First-principles data

harmonic transition-state theory on RPBE//rev-vdW-DF2 predicts that *SiH$_{3}$N(C(CH$_{3}$)(NCH$_{3}$))(CH$_{3}$) → *Me-amd + *SiH$_{3}$ over Ni(111) (Me-amd: N,N'-dimethylacetamidinate) (remark: it probably has a faster way to split; only an estimate, as no saddle converged; a reactant or product has no intact minimum) has a 300 °C reverse rate constant per site at unit coverages, log10(k/s⁻¹) of 1.7.
harmonic transition-state theory on r2SCAN+rVV10//rev-vdW-DF2 predicts that Al(CH$_{3}$)I$_{2}$(ads) → Al(CH$_{3}$)I(ads) + I(ads) on the Mo(110) surface (remark: the same calculation in rev-vdW-DF2 missed its lab check on barriers; an adsorbate has partly split; a pose with a barely broken bond is lower) has a 300 °C reverse rate constant per site at unit coverages, log10(k/s⁻¹) of 8.7.
harmonic transition-state theory on rev-vdW-DF2 gives the reaction Si3H8* → SiH3SiH2* + SiH3* on Si-terminated IrSi(011) (axes b < a < c) precovered with 4.4 PF3 per nm² (simulation cell of 1.57 nm² in the surface plane) (remark: this method missed its lab check on clean surfaces' barriers; the surface itself rearranges; a bond is so stretched that an adsorbate may be little more than its pieces; an adsorbed state may be short-lived; further bonds break past the saddle) a 300 °C reverse rate constant per site at unit coverages, log10(k/s⁻¹) of -7.0.
harmonic transition-state theory on RPBE//rev-vdW-DF2 gives SiH$_{2}$I$_{2}$* dissociation to SiH$_{2}$I* + I* on the (112) face of Si-terminated tetragonal MoSi$_{2}$ carrying 4.0 N(CH$_{3}$)$_{2}$ per nm² (simulation cell of 1.24 nm² in the surface plane) (remark: the barrier may be too high, as the path starts above the reactants' lowest state; the surface itself rearranges; the layer rearranges into a higher form than its reference, and a lower one may exist; DFT didn't follow the whole path) a 300 °C reverse rate constant per site at unit coverages, log10(k/s⁻¹) of -6.8 and a log10 of the reactive sticking coefficient at 300 °C, neglecting site blocking by the layer of -29.5.
harmonic transition-state theory on r2SCAN+rVV10//rev-vdW-DF2 predicts that the reaction OH* → H* + O* on Si-terminated Mo3Si(110) precovered with 17.7 Si per nm² (1.35 nm² cell) (remark: the same calculation in rev-vdW-DF2 missed its lab check on clean surfaces' barriers; the surface itself rearranges; the layer rearranges into a lower form than its reference; the search may have missed a lower arrangement of the layer; the barrier may be too low, as DFT didn't follow the whole path) has a 300 °C reverse rate constant per site at unit coverages, log10(k/s⁻¹) of -2.4.
harmonic transition-state theory on rev-vdW-DF2 predicts that the elementary step SiH$_{4}$(ads) + Cl(ads) → SiH$_{3}$(ads) + HCl(ads) on Si-terminated CoSi$_{2}$(111) at a precoverage of 9.9 Cl nm⁻² (simulation cell of 1.12 nm² in the surface plane) (remark: this method missed its lab check on clean surfaces' barriers; the surface itself rearranges; the layer rearranges into a lower form than its reference; an adsorbed state may be short-lived; the layer has a lower arrangement that the search missed; the barrier may be too high, as the path starts above the reactants' lowest state; the layer rearranges into a higher form than its reference, and a lower one may exist; may include a further rebuilding of the surface) has a 300 °C reverse rate constant per site at unit coverages, log10(k/s⁻¹) of -4.3.
harmonic transition-state theory on RPBE//rev-vdW-DF2 gives the reaction SiH3Cl* → SiH3* + Cl* on Ni-terminated δ-Ni2Si(100) (axes b < a < c) precovered with 5.7 Cl per nm² (1.05 nm² cell) (remark: the barrier may be too high, as the path starts above the reactants' lowest state) a 300 °C reverse rate constant per site at unit coverages, log10(k/s⁻¹) of 9.0 and a log10 of the reactive sticking coefficient at 300 °C, neglecting site blocking by the layer of -5.4.
harmonic transition-state theory on r2SCAN+rVV10//rev-vdW-DF2 gives the reaction SiH2I2* → SiH2I* + I* on Si-terminated tetragonal WSi2(112) precovered with 6.4 Br per nm² (1.24 nm² cell) (remark: the same calculation in rev-vdW-DF2 missed its lab check on clean surfaces' barriers; the surface itself rearranges; the layer rearranges into a higher form than its reference, and a lower one may exist; the layer has a lower arrangement that the search missed) a 300 °C reverse rate constant per site at unit coverages, log10(k/s⁻¹) of -0.9.
harmonic transition-state theory on rev-vdW-DF2 predicts that the reaction ZrCp2Cl* + Al(CH3)3Cl* → Zr(CH3)Cp2Cl* + Al(CH3)2Cl* on Al-terminated D023-ZrAl3(110) (remark: this method missed its lab check on barriers; only an estimate, as no saddle converged) has a 300 °C reverse rate constant per site at unit coverages, log10(k/s⁻¹) of 2.6.
harmonic transition-state theory on RPBE//rev-vdW-DF2 gives the reaction HCOOH* → HCO* + OH* on Rh(211) precovered with 9.4 CO per nm² (1.07 nm² cell) a 300 °C reverse rate constant per site at unit coverages, log10(k/s⁻¹) of 0.9 and a log10 of the reactive sticking coefficient at 300 °C, neglecting site blocking by the layer of -29.3.
harmonic transition-state theory on rev-vdW-DF2 gives the reaction Co(tmeda)(CH3)Cl* → Co(tmeda)Cl* + CH3* on Co(0001) (tmeda: tetramethylethylenediamine) (remark: this method missed its lab check on barriers; a pose with a barely broken bond is lower; only an estimate, as no saddle converged) a 300 °C reverse rate constant per site at unit coverages, log10(k/s⁻¹) of 2.3.
harmonic transition-state theory on RPBE//rev-vdW-DF2 predicts that the dissociation of adsorbed Ni(NO) into adsorbed Ni and adsorbed NO on the Al-terminated Ni$_{2}$Al$_{3}$(10-11) surface has a 300 °C reverse rate constant per site at unit coverages, log10(k/s⁻¹) of 2.0.
harmonic transition-state theory on RPBE//rev-vdW-DF2 gives Ti$_{5}$Si$_{3}$(0001), Si/Ti-terminated: CN* → C* + N* (remark: the program warned about an electronic state; an adsorbed atom has sunk below the surface) a 300 °C reverse rate constant per site at unit coverages, log10(k/s⁻¹) of -40.6.
harmonic transition-state theory on rev-vdW-DF2 gives N$_{2}$H$_{4}$(ads) → NH$_{2}$NH(ads) + H(ads) on Ir(111) at a CH$_{2}$CHCH$_{2}$ precoverage of 2.9 nm⁻² (simulation cell of 1.03 nm² in the surface plane) (remark: this method missed its lab check on clean surfaces' barriers; the layer rearranges into a higher form than its reference, and a lower one may exist) a 300 °C reverse rate constant per site at unit coverages, log10(k/s⁻¹) of 4.3.
harmonic transition-state theory on RPBE//rev-vdW-DF2 gives the step in which adsorbed WF$_{6}$ and adsorbed H react to give adsorbed WF$_{5}$ and adsorbed HF on W(110) (remark: only an estimate, as no saddle converged; further bonds break past the saddle) a 300 °C reverse rate constant per site at unit coverages, log10(k/s⁻¹) of 6.8.
harmonic transition-state theory on rev-vdW-DF2 gives adsorbed CH$_{3}$C(CH$_{2}$)CH$_{2}$ → adsorbed CH$_{3}$C(CH)CH$_{2}$ + adsorbed H on θ-CuAl$_{2}$(101) with Al/Cu termination (remark: this method missed its lab check on barriers) a 300 °C reverse rate constant per site at unit coverages, log10(k/s⁻¹) of 4.8.
harmonic transition-state theory on RPBE//rev-vdW-DF2 gives the elementary step SiCl$_{3}$N(CH$_{3}$)$_{2}$(ad) → N(CH$_{3}$)$_{2}$(ad) + SiCl$_{3}$(ad) on HfSi(210) terminated by Si atoms (axis order b < c < a) (remark: only an estimate, as no saddle converged; further bonds break past the saddle) a 300 °C reverse rate constant per site at unit coverages, log10(k/s⁻¹) of -3.3 and a log10 of the reaction probability per gas-surface collision at 300 °C of -13.0.
harmonic transition-state theory on rev-vdW-DF2 predicts that the formation of Mo(NH$_{2}$)(PF$_{3}$)* and H* from Mo(NH$_{3}$)(PF$_{3}$)* on the Mo/N-terminated β-Mo$_{2}$N(001) slab (remark: this method missed its lab check on barriers) has a 300 °C reverse rate constant per site at unit coverages, log10(k/s⁻¹) of -3.5.
harmonic transition-state theory on optB88-vdW//rev-vdW-DF2 gives the formation of Al(CH$_{3}$)$_{2}$* and H* from AlH(CH$_{3}$)$_{2}$* on the Al/Ni-terminated NiAl(110) slab with CH$_{3}$ preadsorbed at a surface density of 7.5 nm⁻² (simulation cell of 0.94 nm² in the surface plane) (remark: the same calculation in rev-vdW-DF2 missed its lab check on clean surfaces' barriers; the layer rearranges into a higher form than its reference, and a lower one may exist; an adsorbed state may be short-lived; the layer rearranges into a lower form than its reference; the layer has a lower arrangement that the search missed; counts from the reactant's rearranged layer; the top may be too high, as its layer is in a higher form than the reactant's) a 300 °C reverse rate constant per site at unit coverages, log10(k/s⁻¹) of 8.2.
harmonic transition-state theory on optB88-vdW//rev-vdW-DF2 gives the reaction SiN(CH3)2* → N(CH3)2* + Si* on Ru/Si-terminated CsCl-type RuSi(110) precovered with 14.4 Si per nm² (simulation cell of 0.97 nm² in the surface plane) (remark: the same calculation in rev-vdW-DF2 missed its lab check on clean surfaces' barriers; the surface itself rearranges; an adsorbed state may be short-lived) a 300 °C reverse rate constant per site at unit coverages, log10(k/s⁻¹) of 3.2.
harmonic transition-state theory on optB88-vdW//rev-vdW-DF2 predicts that CoAl(110), Al/Co-terminated: CH* → C* + H* (remark: the same calculation in rev-vdW-DF2 missed its lab check on barriers) has a 300 °C reverse rate constant per site at unit coverages, log10(k/s⁻¹) of 3.9.
harmonic transition-state theory on RPBE//rev-vdW-DF2 gives Al(hexafluoroacetylacetonate)(CH$_{3}$)$_{2}$* → Al(CH$_{3}$)$_{2}$* + hexafluoroacetylacetonate* on Cu(111) (hfac: hexafluoroacetylacetonate) (remark: only an estimate, as no saddle converged) a 300 °C reverse rate constant per site at unit coverages, log10(k/s⁻¹) of 0.2 and a log10 of the reaction probability per gas-surface collision at 300 °C of -35.1.
harmonic transition-state theory on r2SCAN+rVV10//rev-vdW-DF2 gives the reaction SiH2Cl2* → SiH2Cl* + Cl* on Si-terminated NbSi2(10-12) precovered with 13.7 Si per nm² (1.53 nm² cell) (remark: the same calculation in rev-vdW-DF2 missed its lab check on clean surfaces' barriers; the surface itself rearranges; the layer has a lower arrangement that the search missed) a 300 °C reverse rate constant per site at unit coverages, log10(k/s⁻¹) of -3.2.
harmonic transition-state theory on RPBE//rev-vdW-DF2 predicts that the loss of cyclo[CH$_{2}$CHCHCHCHCH] from adsorbed Ru(cyclo[CH$_{2}$CHCHCHCHCH]), leaving adsorbed Ru and adsorbed cyclo[CH$_{2}$CHCHCHCHCH], on ruthenium(10-15) covered beforehand with 11.8 O per nm² (simulation cell of 1.35 nm² in the surface plane) (remark: the layer rearranges into a higher form than its reference, and a lower one may exist; an adsorbed state may be short-lived; the barrier may be too high, as the path starts above the reactants' lowest state; the search may have missed a lower arrangement of the layer; a lower path may have been missed; only an estimate, as no saddle converged) has a 300 °C reverse rate constant per site at unit coverages, log10(k/s⁻¹) of -0.8.